* ordered CdS₀.₅Se₀.₅ in P3m1: MACE-MPA-0 (machine-learned potential) average volume per atom 28 Å³ per atom
* LaRu4P12 in Im-3, -1% biaxial strain in the (001) plane: optB88-vdW average volume per atom 16 Å³ per atom